crystal  case  method  remark  a_iso(⁶⁷Zn) [MHz]  smallest-magnitude principal component of the zinc-67 hyperfine interaction [MHz]  ⁶⁷Zn hyperfine principal value (intermediate in magnitude) [MHz]  largest-magnitude principal value of the ⁶⁷Zn hyperfine tensor [MHz]
amorphous InGaZnO4  Zn atom (neighbours O at 1.90, 1.94, 2.10 and 2.17 Å; nearest metal Zn at 2.65 Å; 2.21 Å from the defect) at an O vacancy (charge +1; the missing O was bonded to 1 In, 1 Ga and 2 Zn; nearest metals Ga at 1.9 Å, Zn at 2.2 Å, Zn at 2.3 Å, In at 2.5 Å and Zn at 3.3 Å)  LAK on r²SCAN geometries  not checked against measurements; a learned potential made the glass; it may ionize in a larger cell; the isotropic part lacks core polarization; this form is never the stable one in HSE06  8.8  5.6  9.1  11.6